Bi2NiTiO6 (R3) by a switching path (energies and Berry phases in r²SCAN+U) -> theoretical polarization switching field 20.4 MV/cm
AlO(OH) (R3m) by a switching path (energies and Berry phases in r²SCAN) -> theoretical polarization switching field 8.4 MV/cm
Pb2DyTaO6 (R3) by a switching path (energies and Berry phases in r²SCAN) -> theoretical polarization switching field 4.9 MV/cm
DyBiO3 (R3c) by a switching path (energies and Berry phases in r²SCAN) -> theoretical polarization switching field 19.2 MV/cm